{"compound": "fluorinated monoclinic HfO2(-111), with 18.3 F per nm², then modified (O replaced by 2 F: 2.3 per nm²)", "system": "recoil ejection of HfF2 from the surface, kick along the outward normal to the group HfF2 as a whole, which has 5 Hf-F bonds to the surface and whose Hf lies 1.52 Å below the highest atom, 1.31 nm² cell at 0 K", "method": "HSE06 on r²SCAN geometries", "remark": "not checked against measurements; may be of another electronic state than r2SCAN's", "frozen-atom removal energy (to take neutral HfF2 far away with every atom frozen) [eV]": 16.02}
{"compound": "amorphous oxide with a metal composition of In:Ga:Zn = 3:2:1", "system": "Zn atom (bonded to 4 O; 3.90 Å from the defect) at interstitial H (charge -1; as a hydroxyl; nearest metals Ga at 2.4 Å, In at 2.7 Å, Ga at 2.8 Å, Ga at 3.0 Å and Ga at 3.0 Å)", "method": "r2SCAN meta-GGA", "remark": "such values missed their lab check; a learned potential made the glass; metals trap two of the electrons, and in HSE06 such forms are almost never as stable as charge +1", "quadrupole coupling C_Q of ⁶⁷Zn [MHz]": -23.3, "field-gradient asymmetry η": 0.45}
{"compound": "amorphous Ga2O3 (a-Ga2O3)", "system": "O atom (bonded to 3 Ga; 3.95 Å from the defect) at an O vacancy with one H 3.0 Å away (charge -1; as H on metal; the missing O was bonded to 3 Ga; the metals nearest to the vacant site are Ga at 1.0 Å, Ga at 1.8 Å, Ga at 2.5 Å, Ga at 3.0 Å and Ga at 3.2 Å)", "method": "r2SCAN meta-GGA", "remark": "not checked against measurements; a learned potential made the glass; metals trap two of the electrons; includes a lasting rearrangement of the glass; without the cell's charged background, about 0.2 eV higher per unit of positive charge; with the core hole its sign may differ", "initial-state O 1s binding-energy shift (relative to its element's mean in the defect-free film) [eV]": 0.06, "initial-state O 1s binding-energy shift (relative to the same atom without the defect) [eV]": 0.19}
{"compound": "SiO2 on Si(001)", "system": "Si atom (bonded to 1 S at 2.18 Å and 3 Si at 2.33 to 2.41 Å; bonded to the added S; 0.8 Å into the Si from the interface) at a Si dangling bond (backed by three Si, a model of the Pb1 centre) with added S (charge +1; at the interface) in a stack", "method": "PBEsol ΔSCF on HSE06 geometries", "remark": "atoms' shifts narrowly missed their lab check; one small model of the interface; the frozen core made Si's shifts 12% too large in test molecules", "core-level Si 2p binding-energy shift (relative to the mean line inside the Si without the defect) [eV]": 0.72, "initial-state part of the Si 2p shift (relative to the mean line inside the Si without the defect) [eV]": 0.62, "final-state (screening) part of the Si 2p shift (relative to the mean line inside the Si without the defect) [eV]": 0.10}
{"compound": "α-cristobalite SiO2(101) with 4.9 single silanols per nm²", "system": "reaction O-SiH2I* + OH → O-SiHI* + H2O (hydrogen abstraction by a radical; following O-H* + SiH2I2 → O-SiH2I* + HI; the grafted Si is bonded to one O of the surface), 1.63 nm² cell", "method": "transition-state theory on RPBE//r²SCAN+rVV10", "remark": "not checked against measurements; a lower path may exist; depends by tenths of an eV on whether the radical is hydrogen-bonded; depends on whether the radical takes a hydrogen bond; the saddle may be that of another motion", "log10 of the rate of crossing the barrier in s⁻¹ (from the gas at 1 Torr, per free site, 200 °C)": 4.2, "log10 of the rate of crossing the barrier in s⁻¹ (from the gas at 1 Torr, per free site, 300 °C)": 4.2, "log10 of the rate of crossing the barrier in s⁻¹ (from the gas at 1 Torr, per free site, 400 °C)": 4.2, "log10 of the rate constant of crossing the barrier in s⁻¹ (from the adsorbed state, 100 °C)": 11.9}
{"compound": "rutile titania", "system": "Mg(Ti)-V(O) associate, charge +1, spin 1/2, about C1 symmetry, nucleus: Ti with 5 O at 1.75 to 1.99 Å, 1.99 Å from the atom with the most spin", "method": "HSE06 hybrid DFT", "remark": "this charge is never the stable one", "net p spin on the atom (in its PAW sphere) [electrons]": -0.004, "net d spin on the atom (in its PAW sphere) [electrons]": -0.030}
{"compound": "Si vacancy near the SiO2/4H-SiC interface, with SiO2 on both polar faces", "system": "depth 0.7 Å in the 4H-SiC, SiO2 on Si-face (0001), interface 1", "method": "HISS", "remark": "one site in one model; shallow levels aren't counted; the defect moves or rebonds away from this site; includes a wider rearrangement of the stack; its rebonding leaves an atom further out short of a bond; a broken-symmetry spin state", "stable charge with the Fermi level at the VBM of 4H-SiC [e]": 2, "stable charge with the Fermi level at the CBM of 4H-SiC [e]": -3}
{"compound": "amorphous oxide with a metal composition of In:Ga:Zn = 1:2:1", "system": "O atom (bonded to 3 Ga at 1.86 to 1.89 Å), defect-free quenched configuration #5", "method": "r²SCAN with semicore states", "remark": "such values missed their lab check; a learned potential made the glass", "quadrupole coupling C_Q of ¹⁷O [MHz]": 5.69}
{"compound": "amorphous Ga-Zn mixed oxide with a molar Ga-to-Zn ratio of 1:2", "system": "Ga atom (bonded to 4 O; 3.78 Å from the defect) at an O vacancy holding two H (charge +2; as one H on metal and a hydroxyl; the missing O was bonded to 4 Zn; nearest metals Zn at 1.8 Å, Zn at 1.9 Å, Zn at 2.1 Å, Zn at 2.4 Å and Zn at 3.4 Å)", "method": "LAK on r²SCAN geometries", "remark": "such values missed their lab check; a learned potential made the glass", "quadrupole coupling C_Q of ⁷¹Ga [MHz]": 22.0}
{"compound": "the second transition state in the aqueous cleavage of the Ge-Ge bond of Ge(OH)2F-GeH3 (a cluster model of germanium) by HF2⁻", "system": "3 further explicit waters, etchant at 1 mol/L, associative path; at this point: Ge-F forms and 2 H transfers", "method": "ωB97M-V/SMD//B3LYP-D4", "Ge-Ge Wiberg bond order (bond to the leaving group)": 0.90, "intrinsic atomic orbital charge on the central Ge [e]": 1.40, "intrinsic atomic orbital charge on the leaving Ge [e]": 0.28, "Ge-F Wiberg bond order (forming bond)": 0.11}
{"compound": "gaseous SnCp", "system": "name: (cyclopentadienyl)tin", "method": "binary-encounter-Bethe (BEB) theory on G0W0 levels//ωB97X-D3(BJ)", "remark": "not checked against measurements", "electron energy at the peak of the ionization cross section [eV]": 60}
{"compound": "clean Si(100)-p(2×2) with buckled dimers", "system": "Cl atom (in Cl2Si; bonded to Si; one of 2 alike) of the adsorbed product of the step SiCl3* → SiCl2* + Cl* (earlier: Si2Cl6 dissociates at its bond to SiCl3; SiCl3 = trichlorosilyl), θ = 0.85 nm⁻²", "method": "HSE06 ΔSCF on r²SCAN+rVV10 geometries", "remark": "not checked against measurements; the product may have lower forms", "core-level Cl 2p3/2 binding-energy shift (relative to Cl bonded to Si in gaseous Si2Cl6) [eV]": -2.29}
{"compound": "titanium monosilicide (TiSi)", "space_group": "Pnma", "system": "vacancy-mediated Cr diffusion, substituting for Ti, with an Ti vacancy partner, cell setting b < c < a", "method": "r2SCAN meta-GGA", "Bader charge of Cr (at the transition state) [e]": 0.66, "magnetic moment of Cr (at the transition state) [μB]": 2.48, "relaxation volume (at the transition state) [Å³]": 1.5, "shortest Cr-Si distance (at the transition state) [Å]": 2.52, "shortest Cr-Ti distance (at the transition state) [Å]": 3.19}
{"compound": "amorphous Ga-Zn mixed oxide with a molar Ga-to-Zn ratio of 5:1", "system": "O atom (bonded to 2 Ga and 1 Zn at 1.82 to 2.28 Å), defect-free quenched configuration #5", "method": "LAK on r²SCAN geometries", "remark": "such values missed their lab check; a learned potential made the glass", "quadrupole coupling C_Q of ¹⁷O [MHz]": 4.61}
{"compound": "a parallel bilayer of CdI2-type PbCl2 in AbC CaB stacking", "system": "sites lettered from the bottom, anions in capitals", "method": "r²SCAN+rVV10", "remark": "not checked against measurements", "energy relative to AbC AbC stacking [meV per unit cell]": 77.26, "interlayer spacing between the facing atomic planes [Å]": 3.678}
{"compound": "clean Ir(111)", "system": "O atom (in CO; bonded to C) of the adsorbed product of the step W(CO)6 → W(CO)5* + CO*, θ = 0.98 nm⁻²", "method": "r²SCAN ΔSCF on r²SCAN+rVV10 geometries", "remark": "its lab check passed, but had no case like this; the product may have lower forms", "core-level O 1s binding energy (from the Fermi level, calibrated to one measured line) [eV]": 532.06}
{"compound": "amorphous ZrO2 on an amorphous Al2O3 substrate", "system": "Al atom (bonded to 3 O at 1.81 to 1.82 Å and 1 Zr at 2.89 Å; 1.6 Å from the defect's centre; 1.2 Å into the amorphous Al2O3 from the interface) at an O vacancy (charge 0; 0.5 Å into the amorphous Al2O3 from the interface) in a stack", "method": "HSE06 hybrid DFT", "remark": "one small model of the interface", "intrinsic-atomic-orbital (IAO) charge of Al (ground state) [e]": 0.73}
{"compound": "reactant complex of the gas-phase abstraction Ru(cymene)(chd) + CH3 → Ru(cyclo[C(CH(CH2)(CH3))CHCHC(CH3)CHCH])(chd) + CH4", "system": "doublet; chd: 1,3-cyclohexadiene, cymene: p-cymene", "method": "PBE0-D3(BJ)//ωB97X-D3(BJ)", "remark": "not checked against measurements", "enthalpy at 298 K relative to the separated reactants [kJ/mol]": -5.5}
{"compound": "Zr adatom on bare ZrN(100)", "method": "r²SCAN+rVV10", "remark": "the program warned about an electronic state", "distance to the nearest N atom (at the easiest hop's saddle) [Å]": 2.16, "height above the clean surface's outermost atom (at the easiest hop's saddle) [Å]": 1.84, "Bader charge (at the easiest hop's saddle) [e]": 0.53, "magnitude of its Hirshfeld spin moment (at the easiest hop's saddle) [μB]": 0.00}
{"compound": "surface reaction CCC_ads → C2_ads + C_ads at the Co/Si-terminated (110) surface of CoSi2", "method": "rev-vdW-DF2", "C-C distance in the transition state (breaking bond) [Å]": 2.22, "magnitude of the transition state's imaginary frequency (rigid slab) [cm-1]": 370, "net Bader charge on the adsorbate in the transition state [e]": -3.34, "zero-point correction to the forward barrier [eV]": -0.05}
{"compound": "clean Al(111)", "system": "C atom (in C5H5; bonded to H and 2 C; one of 4 alike) of the adsorbed product of the step CoCp2 → Co(C5H5)* + C5H5*, θ = 0.91 nm⁻²", "method": "r²SCAN+rVV10", "remark": "the product may have lower forms", "bond length C-H [Å]": 1.08, "shortest bond length C-C [Å]": 1.40, "longest bond length C-C [Å]": 1.43, "height above the adsorbate-free surface's top heavy atom [Å]": 2.8}
{"compound": "the aqueous cleavage of the Si-O bond of Si(OSiH3)2(O⁻)-OSiH3 (a cluster model of SiO2 in an alkali) by H3PO4", "system": "3 further explicit waters, etchant at 1 mol/L, associative path", "method": "ωB97M-V/C-PCM//B3LYP-D4", "remark": "this method missed its lab check; the change with temperature is unreliable", "log10 of the Eyring rate per bond in s⁻¹ (80 °C, 1 mol/L of etchant)": 5.3, "log10 of the Eyring rate per bond in s⁻¹ (160 °C, 1 mol/L of etchant)": 6.5}
{"compound": "near-interfacial nitrogen vacancy in the Si3N4/GaN(1-100) system", "system": "molecular N2 reference state, Fermi level at Ev of GaN, site bonded to 3 Si lying 2.5 Å into amorphous Si3N4 from interface 2", "method": "HISS", "remark": "one site in one model; not converged with the cell's size; not checked against measurements", "formation energy (charge +3) [eV]": -3.69}
{"compound": "4H-carborundum", "system": "Si(C)-O(i) associate, 4H polytype, charge +1, spin 1/2, on the quasi-cubic site of C, about C1 symmetry, nucleus: Si with 1 O at 1.65 Å and 3 C at 1.85 to 1.86 Å, 2.79 Å from the atom with the most spin", "method": "HSE06 hybrid DFT", "remark": "this charge is never the stable one; the isotropic part lacks core polarization", "principal ²⁹Si hyperfine value (smallest in size) [MHz]": -41.1, "principal ²⁹Si hyperfine value (middle in size) [MHz]": -42.0, "principal ²⁹Si hyperfine value (largest in size) [MHz]": -58.1}